crystal & symmetry & system & method & remark & result \\
\hline
ordered Hf0.5Zr0.5O2 & Pc & Sc substitutional on Hf neighboring H in an interstitial position, ferroelectric orthorhombic phase with alternating (001) planes of Hf and Zr, q = -2 & r²SCAN & such values missed their lab check & initial-state O 1s binding-energy shift from the perfect crystal (one atom 1.7 Å from the defect's centre) -0.40 eV; initial-state O 1s binding-energy shift from the perfect crystal (one atom 1.9 Å from the defect's centre) -0.46 eV; initial-state O 1s binding-energy shift from the perfect crystal (one atom 2.2 Å from the defect's centre) -0.32 eV; initial-state O 1s binding-energy shift from the perfect crystal (one atom 2.6 Å from the defect's centre) -0.06 eV; initial-state O 1s binding-energy shift from the perfect crystal (one atom 2.7 Å from the defect's centre) -0.43 eV; initial-state O 1s binding-energy shift from the perfect crystal (one atom 3.1 Å from the defect's centre) -0.17 eV \\
α-cristobalite SiO2(101) with 4.9 single silanols per nm² & - & reaction O-Fe(C5H5)* + H2O → O-Fe(OH)* + CpH (co-reactant's ligand exchange; following O-H* + FeCp2 → O-Fe(C5H5)* + CpH; the grafted Fe is bonded to one O and one OH of the surface), 1.63 nm² cell & transition-state theory on ωB97M-V//r2SCAN+rVV10 & r2SCAN+rVV10 missed its lab check on barriers; the products lie above the transition state & log10 of the rate constant of crossing the barrier in s⁻¹ (from an intermediate, 300 °C) 6.1; log10 of the rate constant of crossing the barrier in s⁻¹ (from an intermediate, 400 °C) 7.0 \\
single Bi atom adsorbed on the H-passivated Si(100)-2×1 surface with one H per dimer atom & - & - & HSE06+D3(BJ)//r2SCAN+rVV10 & the same calculation in r2SCAN+rVV10 missed its lab check on metal adatoms & adsorption energy from the free atom (negative if bound) -2.025 eV \\
Ruddlesden-Popper Sr4Hf3O10 & - & (001) film at 0% biaxial strain, space group P21/c, the ideal Ruddlesden-Popper cell's axes a ≤ b & GGA-PBEsol & the same calculation in PBEsol on the r2SCAN+rVV10 structure missed its lab check; the Ruddlesden-Popper cell can't hold tilts that may lower it & optical permittivity along a 4.28; optical permittivity along b 4.28; optical permittivity along c 4.25 \\